Si(110) with a monolayer of H (one on each outermost Si atom), etch step (*Si)SiF3 → *SiF + SiF2(g) (SiF2 leaving; once the site has reacted with 2 HF), supercell cross-section 1.25 nm² / r²SCAN+rVV10 (remark: not checked against measurements; may include the relief of strain in an etched pit) / reaction energy with the products still on the surface, before desorption 0.77 eV
zinc-blende GaP [F-43m], interstitial As, charge -1 / r2SCAN / smallest eigenvalue of the on-site force-constant matrix of As 6.6 eV/Å² / on-site IFC of As (intermediate axis) 12.0 eV/Å² / largest eigenvalue of the on-site force-constant matrix of As 18.7 eV/Å²
TiN(111), with a full layer of O in the places of the next N, and H on one O in three, reaction O-H* + ZnEt2 → O-ZnEt* + C2H6 (first ligand exchange), 0.93 nm² cell / rev-vdW-DF2//r²SCAN+rVV10 (remark: r2SCAN+rVV10 missed its lab check on barriers) / energy barrier measured from the adsorbed state 0.17 eV / transition state energy with respect to the isolated reactants -0.39 eV / backward barrier from the adsorbed products 1.48 eV / energetic span of the reaction path, desorption included (largest rise from any state to a later one) 0.28 eV
Ru(0001), with a quarter layer of O in hcp hollows (2×2), band of the C-C stretch of CH bonded to two C and Pt (mixed with the bend of CH bonded to two C and Pt; antisymmetric deformation of CH3 bonded to Pt; the highest in wavenumber of 4 such; one mode per cell) at the reacting site after the step Pt(MeCp)Me3 → C9H15Pt* + H* (Pt(MeCp)Me3 dissociates at a C-H bond of the ring's methyl), supercell cross-section 1.0 nm² / rev-vdW-DF2 (remark: the product may have lower forms) / mean bond distance of the stretching bonds 1.413 angstrom
the reaction SiBr3N(CH3)2* → SiBr2N(CH3)2* + Br* on Si-terminated Mo5Si3(110) / RPBE//rev-vdW-DF2 / E_TS relative to the gas-phase reactant 0.98 eV
α-cristobalite SiO2(101) with 4.9 single silanols per nm², band of the Si-O stretch of OH bonded to Si (mixed with the bend of OH bonded to Si; motion of the slab's own bonds; 7 modes per cell) at the reacting site before the step O-SiMe3* + WF6 → O-WF5* + SiMe3F (earlier: SiMe3(NMe2) binds at O-H and loses NMe2 as HNMe2), 1.6 nm² cell / r²SCAN+rVV10 / mean bond distance of the stretching bonds 1.631 angstrom / k_∥ (Cartesian, interatomic, along the bond) 26.2 eV/Å² / weight of the assigned motion in the band 58 %
lone Co atom adsorbed on Ag(111) with both in-plane lattice constants expanded by 3% / transition-state theory on PBEsol with r²SCAN+rVV10's prefactor (remark: not checked against measurements; only a scale, as the barrier is under 3 kT) / hopping rate per path in the easiest direction at 25 °C 2.2e+11 s⁻¹ / hopping rate per path in the easiest direction at 100 °C 3.5e+11 s⁻¹ / hopping rate per path in the easiest direction at 250 °C 6e+11 s⁻¹ / hopping rate per path in the easiest direction at 400 °C 8e+11 s⁻¹
the reaction TiCpCl3* + H* → TiCl3* + CpH* on Al-terminated Al3Ti(110) precovered with 17.1 H per nm², 1.4 nm² cell / r²SCAN+rVV10//rev-vdW-DF2 (remark: the same calculation in rev-vdW-DF2 missed its lab check on clean surfaces' barriers; the layer rearranges into a higher form than its reference, and a lower one may exist; the barrier may be too high, as the path starts above the reactants' lowest state; the search may have missed a lower arrangement of the layer; a lower path, on which other bonds change too, may exist; the path may rise further; only an estimate, as no saddle converged) / E_act vs. separately adsorbed reactants 3.99 eV
H_i defect in amorphous In-Sn-Zn oxide, cation ratio In:Sn:Zn = 3:1:2 / HSE06 (remark: a learned potential made the glass; not checked against measurements; the RPA puts such levels lower in energy) / site-to-site standard deviation of the charge transition level ε(+1/-1) with the -1 state restricted to the hydride 0.18 eV
diamond (C), Sn_C–Al_C, charge +1, atom: Sn with 6 C at 1.95 to 2.37 Å and 1 Al at 2.30 Å, part of the defect / HSE06 ΔSCF on r²SCAN geometries (remark: such values missed their lab check, which had only other elements; one k-point can split like atoms by about 0.3 eV) / Sn 3d core-level shift with respect to Sn_C in the 0 charge state 1.20 eV
InGaZnO4 in the amorphous state, O atom (neighbours Ga at 1.83 Å (which has 4 O), Zn at 2.01 Å (4 O), In at 2.11 Å (4 O); 2.61 Å from the defect) at an O vacancy holding one H (charge -1; as H on metal; the missing O was bonded to 1 In, 1 Ga and 1 Zn; nearest metals Ga at 1.7 Å, Zn at 1.7 Å, In at 2.4 Å, Ga at 2.6 Å and In at 2.9 Å) / HSE06 ΔSCF on r²SCAN geometries (remark: not checked against measurements; a learned potential made the glass; it may ionize in a larger cell; metals trap two of the electrons, and in HSE06 such forms are almost never as stable as charge +1; without the cell's charged background, about 0.2 eV higher per unit of positive charge) / O 1s binding energy relative to the average for oxygen in the defect-free film 0.06 eV
pre-reaction complex of the gas-phase protolysis MoO2(CH3O)Cl + CH3OH → MoO2(CH3O)2 + HCl, spin singlet / ωB97X-D3(BJ) / H-Cl internuclear distance for the bond formed in going from reactants to products 2.59 angstrom / MBO(H–Cl) for the bond formed during the reaction 0.00